DFT results

| Formula | Symmetry | System | Functional | Remark | Voronoi spin population of the atom [electrons] |
|---|---|---|---|---|---|
| 4H-silicon carbide | P6$_{3}$mc, #186 | Sc$_\text{Si}$–B$_\text{C}$ pair, 4H polytype, charge -1, spin 1/2, on the hexagonal site of C and the quasi-cubic site of Si, about Cs symmetry, nucleus: Si with 3 C at 1.88 to 1.89 Å and 1 B at 1.91 Å, 1.91 Å from the atom with the most spin | DD-PBE0 on HSE06 geometries | - | 0.022 |
| polar orthorhombic hafnia | Pca2$_{1}$, #29 | H$_\text{i}$–Ti$_\text{Hf}$ pair, charge 0, spin 1/2, about C1 symmetry, nucleus: Hf with 7 O at 2.05 to 2.30 Å, 3.37 Å from the atom with the most spin | DD-PBE0 on HSE06 geometries | the electron may be partly the host's own | 0.002 |